Computed values

## (101) face of α-cristobalite (SiO2) bearing 4.9 single silanols (≡Si–OH) per square nanometre, reaction O-SiHCl2* + H → O-SiCl2* + H2 (hydrogen abstraction by a radical; following O-H* + SiHCl3 → O-SiHCl2* + HCl; the grafted Si is bonded to one O of the surface), lateral cell size 1.63 nm²
r2SCAN+rVV10 results
remark: not checked against measurements
energy of the separated products relative to the separated reactants: -0.60 eV
energy change on going from infinitely separated reactants to surface-bound products, before any desorb: -0.67 eV
energy required to desorb the gaseous product: 0.07 eV

## CCHCHCHCCH2CH2CO* → CCHCHCHCCHCH2CO* + H* on Rh(211)
r2SCAN+rVV10//rev-vdW-DF2 results
remark: not checked against measurements; the slab's lower magnetic state isn't used
ΔE of reaction with adsorbates at infinite separation: -0.51 eV

## the reaction TiF4* + AlH3* → AlH3F* + TiF3* on Al-terminated γ-TiAl(110)
RPBE//rev-vdW-DF2 results
remark: this method puts whole depositions too far uphill; a bond is so stretched that an adsorbate may be little more than its pieces; may include the slab's own magnetism
ΔE of reaction with adsorbates at infinite separation: 0.06 eV

## the reaction SiF2CH3* → CH3* + SiF2* on Ru(0001)
optB88-vdW//rev-vdW-DF2 results
remark: not checked against measurements
ΔE of reaction with adsorbates at infinite separation: -0.19 eV

## the reaction Al(N(CH3)2)3F* → Al(N(CH3)2)2F* + N(CH3)2* on Al-terminated Al3Ta(110)
RPBE//rev-vdW-DF2 results
remark: this method puts whole depositions too far uphill
ΔE of reaction with adsorbates at infinite separation: -1.20 eV

## clean Si(001)-(2×1) under −3.0% biaxial strain, reaction As (adatom) + Si (top layer) → As (top layer) + Si (adatom) (an adatom's exchange into the top layer), lateral cell area of 2.22 nm²
r2SCAN+rVV10 results
remark: not checked against measurements; a bare dimer is flat rather than buckled in some state
reaction energy: 0.03 eV

## SiHCH3(a) → CH3(a) + SiH(a), CoSi(100), Co/Si termination
rev-vdW-DF2 results
remark: not checked against measurements
ΔE of reaction with adsorbates at infinite separation: 0.53 eV

## process Hf(NH3)Cl4(a) → Hf(HCl)(NH2)Cl3(a) at the Hf/N-terminated HfN(100) surface
rev-vdW-DF2 results
remark: this method puts whole depositions too far uphill; the program warned about an electronic state
ΔE of reaction with adsorbates at infinite separation: 1.54 eV

## SiI2OH_ads → SiI2_ads + OH_ads step on the Ru/Si-terminated surface of CsCl-type RuSi(110)
optB88-vdW//rev-vdW-DF2 results
remark: not checked against measurements
ΔE of reaction with adsorbates at infinite separation: 1.02 eV

## the reaction BO* → B* + O* on Si-terminated tetragonal WSi2(112)
optB88-vdW//rev-vdW-DF2 results
remark: not checked against measurements; an adsorbed atom has sunk below the surface; the surface itself rearranges
ΔE of reaction with adsorbates at infinite separation: 0.28 eV

## the reaction H2O* + Cl* → HCl* + OH* on Co/Si-terminated CoSi2(110)
optB88-vdW//rev-vdW-DF2 results
remark: not checked against measurements
ΔE of reaction with adsorbates at infinite separation: 0.29 eV

## surface dissociation step CH3CN* + * → CH2CN* + H* on Al/Co-terminated CoAl(110)
RPBE//rev-vdW-DF2 results
remark: not checked against measurements
ΔE of reaction with adsorbates at infinite separation: 0.47 eV